Calculated properties

Formula & Case & Theory & Remark & Result \\
\hline
hydroxylated α-cristobalite SiO₂(101) (single silanols, 4.9 OH/nm²) & reaction O-H* + SiH3(NEt2) → O-SiH3* + HNEt2 (first ligand exchange), simulation cell of area 1.63 nm² & HSE06-D3(BJ)//r²SCAN+rVV10 with a ωB97M-V cluster correction & not checked against measurements & adsorption energy prior to reaction (negative values indicate binding) -0.81 eV; energy of reaction ΔE_r (reactants and products both separated) -0.71 eV; reaction energy from isolated reactants to adsorbed products (before desorption) -1.43 eV; energy of desorption of the volatile reaction product 0.72 eV \\
Si(100)-(2×1), with one Cl on each dimer atom & etch step (*Ge)(*Si)(*SiCl)SiCl + Cl2(g) → (*Si)(*SiCl)SiCl2 + *GeCl (Cl2 breaking the Si-Ge back bond; Ge in place of one of the site's Si neighbours), 1.18 nm² cell & rev-vdW-DF2//r²SCAN+rVV10 & not checked against measurements & pre-reaction adsorption energy (negative = favorable) -0.17 eV; energy change on forming the product from the separated reactants -1.31 eV \\